{"formula": "Cu3Mg2CdSb4", "sg": "P-42m", "case": "at 8 GPa", "xc": "DFT-PBEsol", "unit-cell parameter a [angstrom]": 5.753, "lattice parameter c [angstrom]": 6.526, "crystal density [g/cm3]": 6.448, "average nearest-neighbor distance [angstrom]": 2.583, "minimum distance from Sb to its nearest neighbors [angstrom]": 2.491, "d_max from Sb to its first coordination shell [angstrom]": 2.798}
{"formula": "Mo2Ti2CN", "sg": "Pm", "xc": "MACE-MPA-0 (machine-learned potential)", "B0 [GPa]": 222}
{"formula": "SnHfZn2O6", "sg": "R3", "case": "under biaxial strain of +2.4% in the (11-20) plane, other dimensions fixed", "xc": "SevenNet-0 (machine-learned potential)", "total energy per atom referenced to zero strain [meV/atom]": 14.09, "mean in-plane stress (negative in compression) [GPa]": 6.574}
{"formula": "Hf2LaKO6", "sg": "P4/mmm", "xc": "DFT-PBE", "ΔHf [eV/atom]": -3.22}
{"formula": "BiAuCs2I6", "sg": "P4/mmm", "xc": "MACE-MPA-0 (machine-learned potential)", "ΔHf [eV/atom]": -0.94}
{"formula": "Pb2SSe", "sg": "R-3m", "case": "(0001)-plane biaxial strain: +1.5%", "xc": "PET-MAD-S 1.6 (machine-learned potential)", "volume per atom [Å³ per atom]": 28.5}
{"formula": "AlIn2P3", "sg": "P3m1", "xc": "DFT-PBE", "crystal density [g/cm3]": 3.955, "average nearest-neighbor distance [angstrom]": 2.473, "unit-cell parameter a [angstrom]": 4.102, "lattice parameter c [angstrom]": 20.14, "avg. NN distance at the P site (4 neighbors) [angstrom]": 2.515}
{"formula": "MnFeSSe", "sg": "R3m", "xc": "DFT-PBE", "net spin moment [Bohr magnetons per atom]": 1.25}
{"formula": "Ni3FeLi2O8", "sg": "R-3m", "case": "uniaxial strain ∥ [0001]: +3%", "xc": "DFT-PBE", "remark": "doubtful", "volume per atom [Å³ per atom]": 9.6}
{"formula": "MoZrGeSi3", "sg": "Amm2", "case": "uniaxial strain ∥ [100]: -2.25%", "xc": "DFT-PBE", "near-Fermi-level density of states (DOS, window half-width ≈ 0.2 eV) [states/eV per atom]": 0.391}
{"formula": "SnSi2", "sg": "Cm", "case": "uniaxially strained by +3.6% along [100], zero transverse strain", "xc": "DFT-PBEsol", "total energy per atom referenced to zero strain [meV/atom]": 12.38, "uniaxial stress (tension positive) [GPa]": 4.375}
{"formula": "CoIrRuTa", "sg": "Pmmm", "xc": "LDA (VWN)", "near-Fermi-level density of states (DOS, window half-width ≈ 0.2 eV) [states/eV per atom]": 0.875, "average vF [10⁵ m/s]": 3.915}
{"formula": "CdCo3N", "sg": "Pm-3m", "xc": "DFT-PBE", "net spin moment [Bohr magnetons per atom]": 0.70}
{"formula": "NiPtS2", "sg": "Pmmm", "xc": "DFT-PBEsol", "calculated bandgap [eV]": 0.00}
{"formula": "Ti2La2O7", "sg": "Cmc2_1", "xc": "DFT-PBE", "unit-cell parameter a [angstrom]": 3.908, "unit-cell edge length b [angstrom]": 25.85, "lattice parameter c [angstrom]": 5.674, "crystal density [g/cm3]": 5.627, "average nearest-neighbor distance [angstrom]": 1.983, "minimum distance from O to its nearest neighbors [angstrom]": 1.777, "lab value": "Ti2La2O7 (P21): density 5.6 g/cm³"}
{"formula": "HgCdMg2Te4", "sg": "Cm", "case": "(010)-plane biaxial strain: +2%", "xc": "HSE06@PBE", "calculated bandgap [eV]": 1.43}
{"formula": "Zn2GeSiN4", "sg": "Pc", "case": "(001)-plane biaxial strain: +0.75%", "xc": "DFT-PBEsol", "electron effective mass m* [mₑ]": 0.25}
{"formula": "AuK2As", "sg": "Cmcm", "case": "(001)-plane biaxial strain: +2%", "xc": "DFT-PBEsol", "d_max from Au to its first coordination shell [angstrom]": 2.500, "εzz (z normal to the (001) plane) [%]": -1.594}
{"formula": "Sn3S2Se", "sg": "P-3m1", "case": "at the lattice parameters of Cd3S2Se", "xc": "DFT (r2SCAN)", "B0 [GPa]": 111}
{"formula": "Ba2CsPI2", "sg": "P-6m2", "case": "applied [0001]–[11-20] shear of +3.38%", "xc": "GW (G₀W₀@PBEsol)", "calculated bandgap [eV]": 2.01}
{"formula": "Sn2Zn3Pt3", "sg": "Pmm2", "xc": "r2SCAN+rVV10", "near-Fermi-level density of states (DOS, window half-width ≈ 0.2 eV) [states/eV per atom]": 0.352}
{"formula": "FeNi3CuAl3", "sg": "P4mm", "xc": "DFT-PBE", "crystal density [g/cm3]": 6.614, "average nearest-neighbor distance [angstrom]": 2.470, "unit-cell parameter a [angstrom]": 2.912, "lattice parameter c [angstrom]": 11.14, "avg. NN distance at the Cu site (14 neighbors) [angstrom]": 2.644}
{"formula": "Al2PSb", "sg": "P3m1", "xc": "HSE03", "calculated minimum direct band gap [eV]": 0.687}
{"formula": "magnetite (Fe3O4)", "sg": "Fd-3m", "case": "(001)-plane biaxial strain: -2.4%", "xc": "DFT-PBE", "remark": "not the ground state", "crystal density [g/cm3]": 5.072, "average nearest-neighbor distance [angstrom]": 1.952, "minimum distance from Fe to its nearest neighbors [angstrom]": 1.923, "d_max from Fe to its first coordination shell [angstrom]": 2.147, "εzz (z normal to the (001) plane) [%]": 3.053, "lab value": "unstrained Fe3O4 (magnetite, Fd-3m): density 5.2 g/cm³ (synthetic)"}
{"formula": "Cr2ThSi2", "sg": "I4/mmm", "xc": "DFT-PBEsol", "volume per atom [Å³ per atom]": 16.8}
{"formula": "Zn3SeTe2", "sg": "P3m1", "case": "under biaxial strain of +2% in the (0001) plane, other dimensions fixed", "xc": "DFT (r2SCAN)", "calculated minimum direct band gap [eV]": 1.118}
{"formula": "AlRu5Ta2Ti2", "sg": "Amm2", "case": "uniaxial strain ∥ [001]: -1%", "xc": "DFT (r2SCAN)", "d_max from Ru to its first coordination shell [angstrom]": 3.112, "mean transverse normal strain [%]": 0.310}
{"formula": "Hg4SSe3", "sg": "Cm", "xc": "MACE-MPA-0 (machine-learned potential)", "remark": "without LO-TO splitting", "highest optical phonon frequency at Γ [cm⁻¹]": 215}
{"formula": "AlGa2N3", "sg": "P3m1", "case": "pressure: 16 GPa", "xc": "DFT-PBEsol", "hole effective mass (harmonic mean over directions) [mₑ]": 0.666}
{"formula": "1T-PtSe2", "case": "under biaxial strain of -3% in the (0001) plane, other dimensions fixed", "xc": "DFT (r2SCAN)", "near-Fermi-level density of states (DOS, window half-width ≈ 0.2 eV) [states/eV per atom]": 0.201, "average vF [10⁵ m/s]": 4.897}
{"formula": "InSbSeTe2", "case": "ultrathin sheet, at the lattice parameters of BiSbSeTe2", "xc": "DFT (LDA)", "calculated minimum direct band gap [eV]": 0.628}
{"formula": "WNb6C2N5", "sg": "P3m1", "case": "(0001)-plane biaxial strain: +1.5%", "xc": "AM05", "near-Fermi-level density of states (DOS, window half-width ≈ 0.4 eV) [states/eV per atom]": 0.305}